* Al4ZnNi (I4_1/amd, no. 141): BEEF-vdW (remark: doubtful: it includes the strain energy of another functional's geometry) formation energy from the elements -0.20 eV per atom
* Mg4CuZn (I422), (100) surface, 13.1 Å film: optB88-vdW workfunction 3.75 eV
* beta-cristobalite SiO2 (I-42d): r²SCANh theoretical largest energy gap near the Fermi level 7.342 eV, theoretical energy gap between occupied and unoccupied states 7.342 eV [observed: SiO2 (phase not stated): band gap 9.0 eV (300 K)]
* LiBiF4 (I41/a), (001) surface, 8.4 Å film: GGA-PBEsol theoretical bandgap energy 4.50 eV
* Na3Fr2Br5 (C2/m, no. 12), neutral O at an interstitial site, supercell size: 30 atoms: OFR2 total spin moment ms of the cell 2 μ_B
* Cu9NiPt2 (P-3m1, no. 164): GGA-PBEsol elastic constant C33 311.8 GPa, elastic constant C44 50.04 GPa, Poisson's ratio (Voigt–Reuss–Hill average) 0.358, aggregate compressional wave velocity VP 4.812 km s⁻¹, aggregate shear-wave velocity VS 2.265 km s⁻¹, θD from the mean sound velocity 332.1 K
* Pt2IrLa3 (C2/m, no. 12): GGA-PBEsol min. optical phonon freq. at Γ (imag. as negative) 46.65 cm-1
* (110) TlFr4Br5 surface (I4, no. 79), 16.0 Å slab: GGA-PBEsol electron affinity χ 1.21 eV
* Zr3CN (R3m), neutral N vacancy, 35-atom cell: r2SCAN meta-GGA (remark: doubtful: the average over energy may be far from the value at the Fermi level itself, and can even change the other way) DOS within ~0.4 eV of EF 0.517 states/eV per atom
* MoTa2S5Se, neutral Ta vacancy defect in a sheet, supercell size: 36 atoms: r2SCAN meta-GGA spin polarisation near the Fermi level -10.83 %, total spin moment ms of the cell 2.942 μ_B, maximum atom-resolved spin moment 0.767 μ_B
* AuScBaTe3 (Cmcm, no. 63): HSE06 hybrid DFT theoretical largest energy gap near the Fermi level 0.910 eV, theoretical energy gap between occupied and unoccupied states 0.910 eV
* W2MoGe3Si3 (Amm2, no. 38): PET-OMAD-S (machine-learned potential) polycrystalline shear modulus in the Voigt-Reuss-Hill approximation 149.9 GPa, Young's modulus E in the Hill approximation 358.4 GPa, maximum zone-centre phonon frequency ω_max of the modelled cell 373.3 cm-1, ΔE_mix vs. Fmm2 WGeSi and Fmm2 MoGeSi -1.550 meV per atom, Poisson's ratio (Voigt–Reuss–Hill average) 0.195, aggregate compressional wave velocity VP 6.287 km s⁻¹
* W3NbSe6Te2 (Pm, no. 6), Mo incorporated on the W sublattice (site 1 of 3), 1-in-6 replacement: PET-OMat-S (machine-learned potential) (remark: doubtful: it includes the strain energy of another functional's geometry) energy of substitution -0.44 eV
* CaCu3 (R-3m): optB88-vdW DOS within ~0.2 eV of EF 0.396 states/eV per atom, average Fermi velocity 7.484 10⁵ m/s
* SnGe3Se4S4 (P1): TM me* 0.65 m0
* PtRh2Ru (I-4m2, no. 119): PET-OMAD-S (machine-learned potential) cell volume per atom 13.8 Å³ per atom
* LiNbO3-type zinc metagermanate (R3c, no. 161), Fe incorporated on the Zn sublattice, 1-in-8 replacement: optPBE-vdW theoretical energy gap between occupied and unoccupied states 0.000 eV
* (10-10) TlHf2C MAX phase surface, 11.5 Å slab: GGA-PBEsol workfunction 3.59 eV
* (001) thallium periodate surface (I4_1/a, no. 88), 12.6 Å slab: HSE06 hybrid DFT theoretical bandgap energy 3.87 eV
* 1T-titanium ditelluride (P-3m1, no. 164), Sn incorporated on the Te sublattice, 1-in-18 replacement: DFT-LDA (remark: doubtful: it includes the strain energy of another functional's geometry) energy of substitution 1.39 eV
* D022 tantalum trialuminide, Nb incorporated on the Ta sublattice, 1-in-9 replacement: r²SCAN+SOC energy of substitution -0.48 eV
* InPd8, slab model of the (110) surface, roughly 12 Å in thickness, corresponding to a {100} face of the cubic parent: HSE06 hybrid DFT DOS within ~0.2 eV of EF 0.767 states/eV per atom
* (11-20) CrFrSe2 surface (R-3m, no. 166), 7.7 Å slab: r2SCAN meta-GGA maximum atom-resolved spin moment 3.242 μ_B
* stannite-type SnHgCu2Te4, Ni incorporated on the Hg sublattice, 1-in-4 replacement: HSE06 hybrid DFT (remark: doubtful) energy of substitution 1.09 eV